Computed values

[PBEsol] TaWMoRu (F-43m): lowest optical phonon frequency at Γ (imaginary shown as negative) = 122.5 1/cm
[PET-MAD-S 1.6 (machine-learned potential)] TiVSi4 (Amm2): lowest optical phonon frequency at Γ (imaginary shown as negative) = 173.3 1/cm
[SevenNet-l3i5 (machine-learned potential)] GeSi3 (Pmn21), under biaxial strain of +1.5% in the (010) plane: lowest optical phonon frequency at Γ (imaginary shown as negative) = 109.5 1/cm
[PBE] InAlO3 (P63/mmc): lowest optical phonon frequency at Γ (imaginary shown as negative) = 90.58 1/cm, orientationally averaged electronic relative permittivity εr,∞ = 3.970, polarization-averaged long-wavelength refractive index = 1.992
[PET-OMat-S (machine-learned potential)] 4H-Au (P63/mmc): lowest optical phonon frequency at Γ (imaginary shown as negative) = 20.68 1/cm
[MACE-MPA-0 (machine-learned potential)] TiTaRu2 (Fm-3m): lowest optical phonon frequency at Γ (imaginary shown as negative) = 145.2 1/cm
[LDA] InAlPSb (Pmm2), -3% axial strain along [001] at fixed cross-section: lowest optical phonon frequency at Γ (imaginary shown as negative) = 61.29 1/cm
[Stillinger-Weber (force field)] HgZnTe2 (P-4m2), under biaxial strain of +3% in the (110) plane: lowest optical phonon frequency at Γ (imaginary shown as negative) = 62.02 1/cm